DFT-PBEsol run on Mg3Zn3Se5Te (P3m1, trigonal) finished: ΔEf = -0.87 eV/atom
GAM run on IrCu6 (R-3m, rhombohedral) (remark: doubtful: it includes the strain energy of another functional's geometry) finished: ΔEf = 0.07 eV/atom
DFT-PBEsol run on LiP3O8 (C2/m) finished: ΔEf = -2.16 eV/atom
PET-MAD-S 1.6 (machine-learned potential) run on InCuGaF6 (P312, trigonal) finished: ΔEf = -2.26 eV/atom
DFT-r2SCAN run on Pb3Sc2Cr2As2O5 (I4/mmm, tetragonal) (remark: doubtful: it includes the strain energy of another functional's geometry) finished: ΔEf = -1.67 eV/atom
optB88-vdW run on CsIrS2 (R3m, rhombohedral) finished: ΔEf = -0.86 eV/atom
OFR2 run on Li2WF6 (P-31m, trigonal), P-31m atomic arrangement with 33% mixed pairs (remark: doubtful: it includes the strain energy of another functional's geometry) finished: ΔEf = -2.05 eV/atom
DFT-r2SCAN run on BaCo2Ge (P63/mmc, hexagonal) finished: ΔEf = -0.19 eV/atom